DFT results

compound, space group, system, method, E_b of one added N atom [eV], effective volume of one added nitrogen atom [Å3], total magnetic moment of the cell with one extra N atom relative to the pristine cell [Bohr magnetons]
Ti6GaC, R-3, interstitial N, DFT (r2SCAN), 3.10, 4.4, -6.88